compound & case & theory & remark & minimum Zr–Mo distance [Å] \\
\hline
Zr adatom on free-standing 1L 1H-MoSe$_{2}$ with one top-face Se atom exchanged for O & at the lowest-energy site & r²SCAN+rVV10 & a lower state that displaces an atom of the sheet isn't counted & 2.62 \\